Calculated properties

At the r2SCAN+D3(BJ) level, PbCdBr2I2 in C2/m (sheared by +1.12% between the [010] and [001] axes) (remark: without LO-TO splitting) shows a highest Γ-point phonon frequency of 136 cm^-1.

At the HSE06 level, Lu2PdAg in P4/mmm (uniaxial strain ε = +0.5% along [110]) (remark: without LO-TO splitting) shows a highest Γ-point phonon frequency of 126 cm^-1.

At the HSE06 level, TaCo2Al in P4/mmm (remark: without LO-TO splitting) shows a highest Γ-point phonon frequency of 360 cm^-1.

According to r2SCAN, Al4P3Bi in R3m (remark: without LO-TO splitting) has a highest Γ-point phonon frequency of 435 cm^-1.

At the r2SCAN level, Rb2CuAuO4 in Amm2 (remark: without LO-TO splitting) shows a highest Γ-point phonon frequency of 644 cm^-1.

At the r2SCAN level, PbSnSSe in R3m (remark: without LO-TO splitting) shows a highest Γ-point phonon frequency of 228 cm^-1.

At the PBEsol level, CaAl2C2 in P-3m1 (at a pressure of 8 GPa) (remark: without LO-TO splitting) shows a highest Γ-point phonon frequency of 639 cm^-1.

According to HSE06, HgBeZn2S2Se2 in P2 (sheared by +1.5% between the [001] and [010] axes) (remark: without LO-TO splitting) has a highest Γ-point phonon frequency of 469 cm^-1.

At the PBEsol level, TaWAu8 in Cmmm (remark: without LO-TO splitting) shows a highest Γ-point phonon frequency of 172 cm^-1.

According to PET-OMAD-S+D3(BJ) (machine-learned potential), Mg2H2O3 in P-3m1 (remark: without LO-TO splitting) has a highest Γ-point phonon frequency of 3740 cm^-1.

According to HSE06, BaAgBr6 in R-3m (remark: without LO-TO splitting) has a highest Γ-point phonon frequency of 176 cm^-1.

According to PBEsol, NiCo2Al3 in P4/mmm (remark: without LO-TO splitting) has a highest Γ-point phonon frequency of 390 cm^-1.